First-principles data

compound  case  method  remark  segregation energy from a substitutional site in bulk Si (negative if bound) (most stable site) [eV]
Cu substituting for Si at the Σ5 (310)[001] symmetric tilt grain boundary in diamond-cubic Si  charge 0, one solute atom per 0.94 nm²  PBEsol  not checked against measurements  -0.60